{"compound": "SbBP₂", "space_group": "No. 156", "method": "SCAN", "DOS near E_F (about ±0.4 eV) [states/eV per atom]": 0.249}
{"compound": "Ni", "system": "FM state", "method": "TPSS", "DOS near E_F (about ±0.4 eV) [states/eV per atom]": 1.465, "spin polarisation in the vicinity of the Fermi level [%]": -72.44, "maximum local spin moment [μB]": 0.704, "experiment": "Ni (fcc, Fm-3m): ordered moment = 0.6 μB (for Ni, 0 K, neutron diffraction)"}
{"compound": "TaW2MoS8", "space_group": "Pmm2", "system": "-3% uniaxial strain along [100]", "method": "DFT-LDA", "DOS near E_F (about ±0.4 eV) [states/eV per atom]": 0.276, "energy relative to the unstrained structure [meV atom⁻¹]": 12.11, "tension-positive uniaxial stress [GPa]": -7.922}
{"compound": "TaNbN₂", "space_group": "No. 156", "method": "DFT (PBEsol)", "DOS near E_F (about ±0.4 eV) [states/eV per atom]": 0.300}